Calculated properties

Ti<sub>4</sub>GeBi<sub>2</sub> (I4/mcm)
functional: r²SCAN
Ge NQCC (absolute value): 51.3 MHz
highest-frequency Ge NQR line: 8.55 MHz
principal EFG component V<sub>zz</sub> at the Bi site: -11.6 ×10²¹ V/m²
EFG asymmetry parameter η at the Bi site: 0.60
Bi NQCC (absolute value): 118 MHz
highest-frequency Bi NQR line: 19.1 MHz

Ba<sub>2</sub>NbS<sub>4</sub> (I4/mmm)
functional: r²SCAN+rVV10
Nb NQCC (absolute value): 16.9 MHz
highest-frequency Nb NQR line: 2.81 MHz

K2NaLuP2 (Ibam)
functional: r²SCAN+rVV10
Na NQCC (absolute value): 2.22 MHz
highest-frequency Na NQR line: 1.27 MHz
principal EFG component V<sub>zz</sub> at the Lu site: -13.9 ×10²¹ V/m²
EFG asymmetry parameter η at the Lu site: 0.46
Lu NQCC (absolute value): 1176 MHz
highest-frequency Lu NQR line: 247 MHz

MnGeS<sub>3</sub> (P2<sub>1</sub>/c)
functional: r²SCAN+rVV10
Ge NQCC (absolute value): 11.6 MHz
highest-frequency Ge NQR line: 1.78 MHz

CaLaNi8C2 (P6/mmm)
functional: r²SCAN
La NQCC (absolute value): 47.6 MHz
highest-frequency La NQR line: 10.2 MHz
principal EFG component V<sub>zz</sub> at the C site: 0.04 ×10²¹ V/m²
EFG asymmetry parameter η at the C site: 0.00

Cs<sub>2</sub>VI<sub>2</sub>Cl<sub>4</sub> (Immm)
functional: r²SCAN+U+rVV10
V NQCC (absolute value): 9.29 MHz
highest-frequency V NQR line: 1.94 MHz
principal EFG component V<sub>zz</sub> at the I site: 41.5 ×10²¹ V/m²
EFG asymmetry parameter η at the I site: 0.24
I NQCC (absolute value): 690 MHz
highest-frequency I NQR line: 205 MHz

HfTiAs<sub>2</sub>Te<sub>2</sub> (Imm2)
functional: r²SCAN
Ti NQCC (absolute value): 13.5 MHz
highest-frequency Ti NQR line: 2.89 MHz
principal EFG component V<sub>zz</sub> at the As site: 22.2 ×10²¹ V/m²
EFG asymmetry parameter η at the As site: 0.19
As NQCC (absolute value): 167 MHz
highest-frequency As NQR line: 84.1 MHz

Sr<sub>6</sub>ScCr(BO<sub>3</sub>)<sub>6</sub> (R-3)
functional: r²SCAN+U
Sc NQCC (absolute value): 7.97 MHz
highest-frequency Sc NQR line: 1.71 MHz
principal EFG component V<sub>zz</sub> at the Cr site: 0.86 ×10²¹ V/m²
EFG asymmetry parameter η at the Cr site: 0.00
Cr NQCC (absolute value): 3.12 MHz
highest-frequency Cr NQR line: 1.56 MHz